DFT results

With PBEsol, we obtain for a (100) slab of Al5PAs4 (space group I-4) (13.4-Å-thick slab) a surface energy of 1.4 J/m².

With PBE, we obtain for a (100) slab of W2FeB2 (space group Immm) (11.1-Å-thick slab) (remark: doubtful) a surface energy of 4.2 J/m².

With PET-OMat-S (machine-learned potential), we obtain for the (110) surface of FeCoB (space group Fmmm) (7.1 Å film) a surface energy of 2.6 J/m².

With PET-OMAD-S (machine-learned potential), we obtain for a (11-20) slab of TaNbC2 (space group P-6m2) (6.1-Å-thick slab) a surface energy of 2.6 J/m².

Calculations on the (111) surface of PdAl2 (space group Fm-3m) (17.2 Å film) with AM05 (remark: doubtful: it includes the strain energy of another functional's geometry) yield a surface energy of 1.3 J/m².

With r2SCAN, we obtain for a (110) slab of chalcopyrite AgGaSe2 (4.2-Å-thick slab) (remark: doubtful: it includes the strain energy of another functional's geometry) a surface energy of 0.3 J/m².

Calculations on a (010) slab of NiAl3 (space group P21/m) (8.6-Å-thick slab) with PW91 (remark: doubtful: it includes the strain energy of another functional's geometry) yield a surface energy of 1.1 J/m².

Calculations on a (001) slab of rocksalt ScS (7.7-Å-thick slab) with PBE (remark: doubtful: it includes the strain energy of another functional's geometry) yield a surface energy of 0.4 J/m².

With vdW-DF2, we obtain for the (11-20) surface of B2NP (space group R3m) (8.7 Å film) (remark: doubtful: it includes the strain energy of another functional's geometry) a surface energy of 0.3 J/m².

With PBE, we obtain for a (100) slab of IrPd2NiGe2 (space group P4/nmm) (7.4-Å-thick slab) (remark: doubtful: it includes the strain energy of another functional's geometry) a surface energy of 1.3 J/m².

Calculations on a (001) slab of HfP (space group Fm-3m) (15.7-Å-thick slab) with r2SCAN (remark: doubtful: it includes the strain energy of another functional's geometry) yield a surface energy of 0.8 J/m².

Calculations on the (110) surface of B2 RuTi (space group Pm-3m) (4.3 Å film) with PET-OMAD-S (machine-learned potential) yield a surface energy of 2.4 J/m².

With PET-OMat-S (machine-learned potential), we obtain for the (10-10) surface of wurtzite CdTe (space group P63mc) (12.1 Å film) a surface energy of 0.2 J/m².

Calculations on the (100) surface of BaSrBi (space group I4/mmm) (7.6 Å film) with PBEsol yield a surface energy of 0.4 J/m².

When Pd (fcc, Fm-3m) is measured, the mean surface energy is 2.1 J/m². Calculations on the (0001) surface of dhcp Pd (space group P63/mmc) (11.3 Å film) with MEAM (force field) yield a surface energy of 1.4 J/m².

In the lab, CdO (Fm-3m) shows a mean surface energy of 0.5 J/m² (rough surface enthalpy from heat of dissolution of powder, heat of solution calorimetry). Calculations on a (001) slab of CdO (space group Fm-3m) (18.8-Å-thick slab) with WC (remark: doubtful: it includes the strain energy of another functional's geometry) yield a surface energy of 0.7 J/m².

With PBE, we obtain for a (11-20) slab of GaInAsSb (space group R3m) (6.5-Å-thick slab) (remark: doubtful: it includes the strain energy of another functional's geometry) a surface energy of 0.5 J/m².

With PBE, we obtain for a (001) slab of BiSb (space group P2/c) (9.6-Å-thick slab) (remark: doubtful: it includes the strain energy of another functional's geometry) a surface energy of 0.3 J/m².

Calculations on a (010) slab of NiTi martensite (9.9-Å-thick slab) with PBEsol yield a surface energy of 2.4 J/m².

Calculations on a (001) slab of Co2Al5 (space group C2/m) (11.9-Å-thick slab) with LDA yield a surface energy of 1.4 J/m².

Calculations on a (11-20) slab of MgCdZnO3 (space group P3m1) (7.9-Å-thick slab) with LDA (remark: doubtful: it includes the strain energy of another functional's geometry) yield a surface energy of 1.7 J/m².

With PET-OMat-S (machine-learned potential), we obtain for a (11-20) slab of MgZn3S2Se2 (space group P3m1) (4.0-Å-thick slab) a surface energy of 0.3 J/m².

With PBEsol, we obtain for a (110) slab of Heusler TaRu2Al (space group Fm-3m) (8.7-Å-thick slab) a surface energy of 3.0 J/m².

Calculations on the (001) surface of SrHfO3 (space group Pnma) (5.7 Å film) with PBEsol yield a surface energy of 1.2 J/m².

With rSCAN, we obtain for a (010) slab of In2GaP3 (space group Imm2) (18.2-Å-thick slab) (remark: doubtful: it includes the strain energy of another functional's geometry) a surface energy of 0.8 J/m².

With PBEsol, we obtain for the (0001) surface of Ti3N2 (space group R-3c) (7.2 Å film) a surface energy of 3.2 J/m².

Calculations on the (11-20) surface of VBGe2 (space group P3m1) (5.4 Å film) with PBEsol yield a surface energy of 0.8 J/m².

With AM05, we obtain for a (100) slab of FeTeS (space group Pmn21) (7.2-Å-thick slab) (remark: doubtful) a surface energy of 1.1 J/m².

With vdW-DF-cx, we obtain for a (110) slab of Co3Ni (space group P4/mmm) (5.2-Å-thick slab) a surface energy of 3.4 J/m².

When Co (phase not stated) is measured, the mean surface energy is 2.282 J/m² (high temperature, printed temperature unit doubtful). With r2SCAN, we obtain for the (0001) surface of dhcp Co (space group P63/mmc) (4.0 Å film) (remark: doubtful: it includes the strain energy of another functional's geometry) a surface energy of 2.2 J/m².

Calculations on the (10-10) surface of anti-CdI2-type Ti2O (space group P-3m1) (15.5 Å film) with PBE yield a surface energy of 2.6 J/m².

Calculations on a (110) slab of MgZnO2 (space group P4/mmm) (10.7-Å-thick slab) with rigid-ion Morse (force field) yield a surface energy of 1.1 J/m².